Simulation summary

SCAN gives half-Heusler TiIrAs a formation energy per atom of -1.08 eV per atom.